Simulation summary

When an isolated sheet of MgCd2Cl6 (P-31m) (3 layers) is calculated with r2SCAN+D3(BJ), the nearest-neighbor distance averaged over all atoms is 2.539 angstrom, the thickness between the outermost atoms is 14.61 angstrom and the average spacing between neighboring layers is 5.884 angstrom.
We ran PBE+D3(BJ) on an isolated sheet of CeLaTe6 (Amm2) (1 layer) and found that its nearest-neighbor distance averaged over all atoms is 3.167 angstrom, its thickness between the outermost atoms is 9.197 angstrom and its unit-cell parameter a is 4.386 angstrom.
We ran PBE+D3(BJ) on an isolated sheet of NiBr2 (R-3m) (1 layer) and found that its nearest-neighbor distance averaged over all atoms is 2.533 angstrom, its thickness between the outermost atoms is 2.829 angstrom and its unit-cell parameter a is 3.639 angstrom.
We ran DFT-PBEsol on the NaCl-type LuBi(001) surface (9.2 Å film) and found that its nearest-neighbor distance averaged over all atoms is 3.011 angstrom, its vertical distance between the film's topmost and bottommost nuclei is 6.400 angstrom and its shortest interatomic distance d_min is 2.951 angstrom.
We ran DFT-PBE on the (001) surface of PtSn4 (Ccce) (13.1 Å film) and found that its nearest-neighbor distance averaged over all atoms is 2.736 angstrom, its vertical distance between the film's topmost and bottommost nuclei is 11.84 angstrom and its shortest interatomic distance d_min is 2.664 angstrom.
When the VWN2(11-20) surface (P-6m2) (5.7 Å film) is calculated with DFT-PBE, the nearest-neighbor distance averaged over all atoms is 2.014 angstrom, the vertical distance between the film's topmost and bottommost nuclei is 4.038 angstrom and the shortest interatomic distance d_min is 1.950 angstrom.
We ran DFT-PBEsol on the GeSi2N4(001) surface (P2_1/m) (13.6 Å film) and found that its nearest-neighbor distance averaged over all atoms is 1.741 angstrom, its vertical distance between the film's topmost and bottommost nuclei is 14.39 angstrom and its shortest interatomic distance d_min is 1.704 angstrom.
When the wurtzite ZnTe(10-10) surface (11.1 Å film) is calculated with DFT-PBEsol, the nearest-neighbor distance averaged over all atoms is 2.582 angstrom, the vertical distance between the film's topmost and bottommost nuclei is 9.124 angstrom and the shortest interatomic distance d_min is 2.518 angstrom.
We ran DFT-r2SCAN on the LaSO(110) surface (Cmce) (8.1 Å film) and found that its nearest-neighbor distance averaged over all atoms is 2.197 angstrom, its vertical distance between the film's topmost and bottommost nuclei is 7.212 angstrom and its shortest interatomic distance d_min is 2.088 angstrom.
When the TaWMo(11-20) surface (P3m1) (11.3 Å film) is calculated with DFT-PBE, the nearest-neighbor distance averaged over all atoms is 2.708 angstrom, the vertical distance between the film's topmost and bottommost nuclei is 9.105 angstrom and the shortest interatomic distance d_min is 2.661 angstrom.
We ran DFT-PBE on the IrO2(001) surface (P4_2/mnm) (8.0 Å film) and found that its nearest-neighbor distance averaged over all atoms is 1.942 angstrom, its vertical distance between the film's topmost and bottommost nuclei is 6.398 angstrom and its shortest interatomic distance d_min is 1.905 angstrom.
When the hcp Zn(0001) surface (12.3 Å film) is calculated with DFT-PBE, the nearest-neighbor distance averaged over all atoms is 2.656 angstrom, the vertical distance between the film's topmost and bottommost nuclei is 9.599 angstrom and the shortest interatomic distance d_min is 2.656 angstrom.
We ran DFT-PBEsol on the InGa2N3(100) surface (Cmc2_1) (9.9 Å film) and found that its nearest-neighbor distance averaged over all atoms is 1.934 angstrom, its vertical distance between the film's topmost and bottommost nuclei is 8.499 angstrom and its shortest interatomic distance d_min is 1.837 angstrom.
When the ScCoSi(010) surface (Pnma) (7.9 Å film) is calculated with DFT-PBEsol, the nearest-neighbor distance averaged over all atoms is 2.370 angstrom, the vertical distance between the film's topmost and bottommost nuclei is 6.110 angstrom and the shortest interatomic distance d_min is 2.236 angstrom.
We ran DFT-r2SCAN on the AlBN2(010) surface (Cm) (6.7 Å film) and found that its nearest-neighbor distance averaged over all atoms is 1.545 angstrom, its vertical distance between the film's topmost and bottommost nuclei is 5.583 angstrom and its shortest interatomic distance d_min is 1.325 angstrom.
We ran DFT-PBE on the PbSi9(11-20) surface (R3m) (7.9 Å film) and found that its nearest-neighbor distance averaged over all atoms is 2.378 angstrom, its vertical distance between the film's topmost and bottommost nuclei is 7.581 angstrom and its shortest interatomic distance d_min is 2.303 angstrom.
When an isolated sheet of Mo3WS4Se4 (R3m) (2 layers) is calculated with r2SCAN+D3(BJ), the nearest-neighbor distance averaged over all atoms is 2.444 angstrom, the thickness between the outermost atoms is 9.562 angstrom and the average spacing between neighboring layers is 6.342 angstrom.
When the ordered PtGe0.5Si0.5(010) surface (P2_1/m) (5.5 Å film) is calculated with DFT-PBE, the nearest-neighbor distance averaged over all atoms is 2.431 angstrom, the vertical distance between the film's topmost and bottommost nuclei is 3.875 angstrom and the shortest interatomic distance d_min is 2.383 angstrom.
When the ordered Sn0.5Ge0.5O2(100) surface (P-42_1m) (4.6 Å film) is calculated with DFT-PBEsol, the nearest-neighbor distance averaged over all atoms is 1.825 angstrom, the vertical distance between the film's topmost and bottommost nuclei is 4.395 angstrom and the shortest interatomic distance d_min is 1.772 angstrom.
We ran DFT-PBE on the (100) surface of rutile VO2 (P42/mnm) (9.2 Å film) and found that its nearest-neighbor distance averaged over all atoms is 1.843 angstrom, its vertical distance between the film's topmost and bottommost nuclei is 8.848 angstrom and its shortest interatomic distance d_min is 1.756 angstrom.
When the MnGe(001) surface (P2_13) (4.6 Å film) is calculated with DFT (LDA), the nearest-neighbor distance averaged over all atoms is 2.354 angstrom, the vertical distance between the film's topmost and bottommost nuclei is 3.122 angstrom and the shortest interatomic distance d_min is 2.297 angstrom.
We ran DFT-PBE on the Ga4AlAs4Sb(100) surface (Imm2) (6.2 Å film) and found that its nearest-neighbor distance averaged over all atoms is 2.506 angstrom, its vertical distance between the film's topmost and bottommost nuclei is 4.916 angstrom and its shortest interatomic distance d_min is 2.470 angstrom.
When an isolated sheet of ordered HfTe0.25S1.75 is calculated with DFT-r2SCAN, the nearest-neighbor distance averaged over all atoms is 2.562 angstrom, the thickness between the outermost atoms is 3.336 angstrom, the unit-cell parameter a is 7.356 angstrom, the average nearest-neighbor distance around S (CN = 3) is 2.541 angstrom and the average nearest-neighbor distance around Te (CN = 3) is 2.890 angstrom.
We ran PBE+D3(BJ) on an isolated sheet of SnCuO2 (P4mm) (1 layer) and found that its nearest-neighbor distance averaged over all atoms is 2.024 angstrom, its thickness between the outermost atoms is 1.554 angstrom and its unit-cell parameter a is 3.826 angstrom.